| Crystal | Space group | Functional | Mean energy of a vacancy set including the random-phase approximation correction [eV] |
|---|---|---|---|
| MoW7 | Im-3m | r2SCAN with the RPA's correction | 3.93 |
| HgPd3 | I4/mmm | r2SCAN with the RPA's correction | 1.40 |
| Co3GeSi5 | P3m1 | r2SCAN with the RPA's correction | 1.18 |
| LiPt2Ti | Fm-3m | r2SCAN with the RPA's correction | 1.25 |
| Au2Tm | I4/mmm | r2SCAN with the RPA's correction | 1.65 |
| PtY | P6_3/mmc | r2SCAN with the RPA's correction | 2.05 |
| Au5Ba | P6/mmm | r2SCAN with the RPA's correction | 0.79 |
| Co3NiSi8 | Pm-3m | r2SCAN with the RPA's correction | 1.74 |
| Au2Sc | I4/mmm | r2SCAN with the RPA's correction | 1.86 |